Simulation summary

| Compound | Method | Smallest cross-interface atomic separation [Å] | Interface dipole (ID) [eV] |
|---|---|---|---|
| cubic Y₂C₃(110)/cubic Ca₃PN(110) interface | r2SCAN+rVV10 | 2.22 | 1.02 |